Simulation summary

Co3Pt2Cu2 (space group C2/m)
functional: HSE03
calculated band gap: 0.00 eV

HfSnPtSe6 (space group R3), at 2 gigapascals
functional: TM
calculated smallest direct gap: 1.180 eV